Simulation summary

According to r²SCAN (VASP), S substituting for Si at an intrinsic stacking fault (ISF) on (111) in Si (Fd-3m) (q = 0) has a QTAIM charge of S in the site adjacent to the fault plane of -1.0 e, a distance from S on the site closest to the fault plane to its nearest Si neighbor of 2.443 Å, a S off-site displacement (site nearest the fault plane) of 0.01 Å, a QTAIM charge of S at a site remote from the fault of -1.0 e, a shortest S–Si bond length far from the fault of 2.450 Å and a S off-site displacement (far from the fault plane) of 0.01 Å.